First-principles data

* TiCuAgTe3 (C2/m, no. 12): HSE06, with r2SCAN's spin-orbit correction computed photodiode Eg 0.55 eV
* ordered Hg0.5Cd0.5Te0.5Se0.5 (R3m, no. 160): r2SCANh volume per atom 31.9 Å³/atom